Task: estimate the DFT-LDA result for the (10-10) surface of NiPd (R-3m) (5.4 Å film) (remark: doubtful: it includes the strain energy of another functional's geometry).
Answer: surface energy 2.49 J/m²

Q: What does GGA-PBE give for the (001) surface of B20 NiSi (P213) (8.9 Å film) (remark: doubtful: it includes the strain energy of another functional's geometry)?
A: The surface energy is 0.79 J/m².

Task: estimate the GGA-PBEsol result for the (110) surface of CoVSi (F-43m) (5.7 Å film) (remark: doubtful: it includes the strain energy of another functional's geometry).
Answer: surface energy 2.95 J/m²

Q: What does PET-OMat-S (machine-learned potential) give for the (10-10) surface of Zr2HfCN2 (P-3m1) (8.4 Å film)?
A: The surface energy is 2.53 J/m².

Task: estimate the PET-OMAD-S (machine-learned potential) result for the (11-20) surface of PbGe (P3m1) (3.9 Å film).
Answer: surface energy 0.46 J/m²

Task: estimate the GGA-PBE result for the (11-20) surface of NbSiC2 (P3m1) (6.4 Å film).
Answer: surface energy 1.73 J/m²

Task: estimate the GGA-PBEsol result for the (10-10) surface of α-Ta2C (P-3m1) (5.4 Å film).
Answer: surface energy 3.84 J/m²

Task: estimate the PET-OMAD-S (machine-learned potential) result for the (110) surface of PtZrSi (F-43m) (8.6 Å film).
Answer: surface energy 2.08 J/m²

Task: estimate the PET-OMAD-S (machine-learned potential) result for the (10-10) surface of NbTaC2 (R-3m) (4.6 Å film).
Answer: surface energy 3.73 J/m²

Task: estimate the PW91 result for the (010) surface of Pt2Mo-type Ni2V (Immm) (3.5 Å film) (remark: doubtful: it includes the strain energy of another functional's geometry).
Answer: surface energy 3.09 J/m²

Task: estimate the rSCAN result for the (100) surface of WNbSi4 (C2/m) (8.0 Å film) (remark: doubtful: it includes the strain energy of another functional's geometry).
Answer: surface energy 2.08 J/m²

Task: estimate the r²SCAN+rVV10 result for the (001) surface of MoTa2Si6 (C222) (6.5 Å film) (remark: doubtful: it includes the strain energy of another functional's geometry).
Answer: surface energy 2.66 J/m²

Task: estimate the GGA-PBEsol result for the (110) surface of VTaC2 (P4/mmm) (4.3 Å film).
Answer: surface energy 1.80 J/m²

Q: What does rSCAN give for the (010) surface of In2GaP3 (Imm2) (6.1 Å film) (remark: doubtful: it includes the strain energy of another functional's geometry)?
A: The surface energy is 0.82 J/m².

Task: estimate the PET-OMat-S (machine-learned potential) result for the (110) surface of IrRhNiAl3 (P4mm) (4.2 Å film).
Answer: surface energy 1.77 J/m²

Task: estimate the GGA-PBE result for the (11-20) surface of NiCoFe (P3m1) (6.0 Å film).
Answer: surface energy 2.12 J/m²